First-principles data

| formula | symmetry | case | method | remark | result |
|---|---|---|---|---|---|
| LuLaSn6 | P4/mmm | - | r²SCAN | - | average DOS within approximately ±0.2 eV of the Fermi level 0.499 states/eV per atom |
| Sn5C4Ge | R3m | - | LDA | doubtful | average DOS within approximately ±0.2 eV of the Fermi level 0.137 states/eV per atom |
| ZrNb2N3 | Immm | biaxially strained by +2.4% in the (100) plane, cell otherwise fixed | r²SCAN | - | average DOS within approximately ±0.2 eV of the Fermi level 0.375 states/eV per atom |
| Zr2TiPtSi4 | Pm | biaxially strained by -3% in the (001) plane, cell otherwise fixed | LAK | doubtful: the average over energy may be far from the value at the Fermi level itself, and can even change the other way | average DOS within approximately ±0.2 eV of the Fermi level 0.377 states/eV per atom |
| CuBiO2 | P4mm | at 8 GPa | PBEsol | - | average DOS within approximately ±0.2 eV of the Fermi level 0.165 states/eV per atom; average electron speed at the Fermi level 5.609 10⁵ m/s |
| PbSi3C2Ge2 | Pmm2 | - | GFN1-xTB (tight binding) | - | average DOS within approximately ±0.2 eV of the Fermi level 0.248 states/eV per atom |
| LaPd2Sb2 | P4/nmm | - | PBE | - | average DOS within approximately ±0.2 eV of the Fermi level 0.392 states/eV per atom |
| ZrNbN2 | P4/mmm | - | PBEsol | - | average DOS within approximately ±0.2 eV of the Fermi level 0.460 states/eV per atom; average electron speed at the Fermi level 7.992 10⁵ m/s |
| InLiO | P4/mmm | biaxially strained by +1.5% in the (001) plane, cell otherwise fixed | r²SCAN | - | average DOS within approximately ±0.2 eV of the Fermi level 0.133 states/eV per atom; strain energy Es 3.056 meV per atom; half-trace of the in-plane stress tensor (compression negative) 2.327 GPa |
| MgPtO2 | R-3m | - | PBEsol | - | average DOS within approximately ±0.2 eV of the Fermi level 1.230 states/eV per atom; average electron speed at the Fermi level 1.713 10⁵ m/s |
| Nb2RuCu | P4mm | - | LDA | - | average DOS within approximately ±0.2 eV of the Fermi level 0.683 states/eV per atom; average electron speed at the Fermi level 3.437 10⁵ m/s |
| CePbCuO4 | I4mm | - | PBEsol | - | average DOS within approximately ±0.2 eV of the Fermi level 0.119 states/eV per atom |
| Co5Cu | P-62m | - | LDA | - | average DOS within approximately ±0.2 eV of the Fermi level 0.816 states/eV per atom; spin polarization near EF -59.16 %; largest local magnetic moment (spin contribution) 1.537 μ_B |
| Ta5NbN3 | Cm | - | r²SCAN | - | average DOS within approximately ±0.2 eV of the Fermi level 0.333 states/eV per atom |
| Hf2NbCN2 | I4mm | - | PBEsol | - | average DOS within approximately ±0.2 eV of the Fermi level 0.290 states/eV per atom; direction-averaged Drude plasma frequency 6.758 eV; intraband plasma energy for polarisation parallel to the basal plane 7.827 eV; intraband plasma energy for polarisation parallel to the c axis 3.807 eV; mean ρ0 × λ over crystal directions 8.869 10⁻¹⁶ Ω m²; basal-plane resistivity scaling figure of merit (ρ0λ) 6.854 10⁻¹⁶ Ω m² |
| α-manganese(II) telluride | - | +1% strain applied along the [1-100] axis | PBE | doubtful | average DOS within approximately ±0.2 eV of the Fermi level 0.166 states/eV per atom |
| CrMoC2 | R-3m | biaxial ε∥ = +1%, (0001) plane | rSCAN | - | average DOS within approximately ±0.2 eV of the Fermi level 0.414 states/eV per atom; average electron speed at the Fermi level 3.815 10⁵ m/s; spin polarization near EF 15.79 %; largest local magnetic moment (spin contribution) 2.402 μ_B; strain energy Es 2.993 meV per atom; half-trace of the in-plane stress tensor (compression negative) 5.108 GPa |
| V2SSe2 | P-3m1 | - | PBE+D3(BJ) | - | average DOS within approximately ±0.2 eV of the Fermi level 0.662 states/eV per atom; spin polarization near EF 97.14 %; largest local magnetic moment (spin contribution) 1.897 μ_B |
| TaNbS2Se2 | P3m1 | - | r²SCAN | - | average DOS within approximately ±0.2 eV of the Fermi level 0.799 states/eV per atom |
| Bi2RuFeO6 | R3 | biaxially strained by +2% in the (0001) plane, cell otherwise fixed | PBE | doubtful: the average over energy may be far from the value at the Fermi level itself, and can even change the other way | average DOS within approximately ±0.2 eV of the Fermi level 0.664 states/eV per atom |
| NdVO3 | Pm-3m | at p = 1.5 GPa | PBEsol | - | average DOS within approximately ±0.2 eV of the Fermi level 1.502 states/eV per atom; spin polarization near EF 73.87 %; largest local magnetic moment (spin contribution) 3.167 μ_B |
| SrPd2As2 | I4/mmm | - | PBEsol | - | average DOS within approximately ±0.2 eV of the Fermi level 0.380 states/eV per atom; direction-averaged Drude plasma frequency 4.849 eV; intraband plasma energy for polarisation parallel to the basal plane 4.360 eV; intraband plasma energy for polarisation parallel to the c axis 5.702 eV; mean ρ0 × λ over crystal directions 14.66 10⁻¹⁶ Ω m²; basal-plane resistivity scaling figure of merit (ρ0λ) 17.51 10⁻¹⁶ Ω m² |
| rock-salt lanthanum arsenide | - | - | WC | doubtful | average DOS within approximately ±0.2 eV of the Fermi level 0.109 states/eV per atom |
| TaSiGe2 | P3m1 | - | PBEsol | - | average DOS within approximately ±0.2 eV of the Fermi level 0.706 states/eV per atom; average electron speed at the Fermi level 2.513 10⁵ m/s |
| Cu2NiSn | Pmmn | biaxial ε∥ = +3%, (001) plane | PBEsol | - | average DOS within approximately ±0.2 eV of the Fermi level 0.432 states/eV per atom; strain energy Es 14.54 meV per atom; half-trace of the in-plane stress tensor (compression negative) 5.398 GPa |
| TaNbSe5 | I4mm | - | WC | - | average DOS within approximately ±0.2 eV of the Fermi level 0.533 states/eV per atom |
| Fe2Co2N | P4/mmm | - | vdW-DF-C09 | - | average DOS within approximately ±0.2 eV of the Fermi level 0.931 states/eV per atom; spin polarization near EF -41.43 %; largest local magnetic moment (spin contribution) 2.311 μ_B |
| SnSiSe4 | F-43m | - | revPBE | - | average DOS within approximately ±0.2 eV of the Fermi level 2.056 states/eV per atom |
| hexagonal molybdenum phosphide | - | biaxial ε∥ = -1.2%, (0001) plane | r²SCAN | - | average DOS within approximately ±0.2 eV of the Fermi level 0.338 states/eV per atom; average electron speed at the Fermi level 6.923 10⁵ m/s |
| FePtPdNi | Pmmm | biaxial ε∥ = -3%, (010) plane | PBE | - | average DOS within approximately ±0.2 eV of the Fermi level 0.824 states/eV per atom; average electron speed at the Fermi level 3.252 10⁵ m/s; spin polarization near EF -52.38 %; largest local magnetic moment (spin contribution) 3.101 μ_B |
| TiPt3Si4 | Pm | - | r2SCAN+rVV10 | - | average DOS within approximately ±0.2 eV of the Fermi level 0.497 states/eV per atom |
| Hf5CN4 | R-3m | - | PBEsol | - | average DOS within approximately ±0.2 eV of the Fermi level 0.286 states/eV per atom |